Computed values

wurtzite AlN in P63mc, B on Al's site next to S on N's site, charge 0, spin 1/2, about Cs symmetry, nucleus: Al with 4 N at 1.88 to 1.92 Å, 2.49 Å from the atom with the most spin, mean of 2 alike by DFT-HSE06 (remark: this charge is never the stable one; the isotropic part lacks core polarization) => isotropic ²⁷Al HFCC -10.1 MHz, axial part b of the aluminum-27 hyperfine interaction (A∥ = A$_{iso}$ + 2b) 5.44 MHz
θ-Al2O3 in C2/m, Mg on Al's site next to N on O's site, charge +1, spin 1/2, on the O site with 3 Al at a mean 1.83 Å and the Al site with 6 O at a mean 1.93 Å, about C1 symmetry, nucleus: Al with 3 O at 1.72 to 1.76 Å and 1 N at 1.91 Å, 1.91 Å from the atom with the most spin by r2SCAN on HSE06 geometries (remark: the isotropic part lacks core polarization) => isotropic ²⁷Al HFCC -26.4 MHz, axial part b of the aluminum-27 hyperfine interaction (A∥ = A$_{iso}$ + 2b) 1.27 MHz